According to rev-vdW-DF2, flake-C10 adsorbed on Ru(0001) (flake-C10: two fused rings of six bare carbon atoms) has a d_min(C–Ru), adsorbate C to surface Ru of 1.99 Å and a maximum C–C bond distance in the adsorbate of 1.52 Å.